First-principles data

| formula | symmetry | system | method | result |
|---|---|---|---|---|
| TiMoN | I41md | on the lattice of WMoN | DFT (PBEsol) | resistivity times mean free path, ρλ (along c) 16.80 10⁻¹⁶ Ω m² |
| rutile-type IrO$_{2}$ | - | -2.4% isotropic strain within the (001) plane | DFT (PBEsol) | resistivity times mean free path, ρλ (along c) 14.23 10⁻¹⁶ Ω m²; energy relative to the unstrained cell 19.16 meV/atom; mean in-plane stress, positive in tension -12.78 GPa |
| hexagonal TiB$_{2}$ | - | pressurized to 1.5 GPa | DFT (PBEsol) | resistivity times mean free path, ρλ (along c) 27.88 10⁻¹⁶ Ω m² |
| NbSiAs | P4/nmm, No. 129 | pressurized to 2 GPa | DFT (r2SCAN) | resistivity times mean free path, ρλ (along c) 59.64 10⁻¹⁶ Ω m² |
| HfTaVC$_{2}$ | R3m, No. 160 | at the lattice parameters of TiTaVC$_{2}$ | DFT (r2SCAN) | resistivity times mean free path, ρλ (along c) 26.28 10⁻¹⁶ Ω m² |
| Os2Al3 | I4/mmm | - | DFT (r2SCAN) | resistivity times mean free path, ρλ (along c) 39.27 10⁻¹⁶ Ω m² |
| TiAg | P4/nmm, No. 129 | at the lattice parameters of TiCd | DFT (r2SCAN) | resistivity times mean free path, ρλ (along c) 13.90 10⁻¹⁶ Ω m² |
| Ti$_{2}$VC$_{3}$ | I4/mmm, No. 139 | - | DFT (r2SCAN) | resistivity times mean free path, ρλ (along c) 11.08 10⁻¹⁶ Ω m² |